formula; symmetry; functional; mean longitudinal polar phonon [meV]
orthorhombic ordered Mg0.75Hg0.25S; Pmn21; r²SCAN; 36
cubic Zn4OS3; P-43m; r²SCAN; 48
tetragonal Cu6TaNbS8; P-4m2; r²SCAN; 50
orthorhombic AlPS4; I222; r2SCAN+rVV10 and r2SCAN; 57
tetragonal CuIn5Te8; P-42m; r2SCAN+rVV10 and r2SCAN; 18
monoclinic ordered SnSe0.75S0.25; Pm; r2SCAN+rVV10 and r2SCAN; 24
triclinic ordered Sb2Se2.625S0.375; P-1; r2SCAN+rVV10 and r2SCAN; 18
rhombohedral CsTbS2; R-3m; r2SCAN+rVV10 and r2SCAN; 33
cubic GaN; -; r²SCAN; 91
Zn2SnGeN4; Pmn21; r²SCAN; 78
tetragonal CaTi4O9; P4/n; r²SCAN; 81
tetragonal NdTeCl; P4/nmm; r2SCAN+rVV10 and r2SCAN; 23
monoclinic ZnBeS2; Cm; r²SCAN; 54
tetragonal ordered Cd0.5Zn0.5Se; P-4m2; r2SCAN+rVV10 and r2SCAN; 28
trigonal AgInP2Se6; P-31c; r2SCAN+rVV10 and r2SCAN; 18
trigonal Y2O2Se; P-3m1; r²SCAN; 54
cubic Cu3TaTe4; P-43m; r2SCAN+rVV10 and r2SCAN; 18
orthorhombic ordered Mg0.5Hg0.5S; Pna21; r²SCAN; 28
tetragonal AgZn2AlO4; I-42m; r²SCAN; 61
monoclinic Mg3Ta2O8; C2/c; r²SCAN; 78
cubic ZnBe3Se4; P-43m; r²SCAN; 54
MgSiAsP; Cc; r²SCAN; 49
WTe2; P-6m2; r2SCAN+rVV10 and r2SCAN; 26
monoclinic Sr2TiSnO6; C2/m; r²SCAN; 74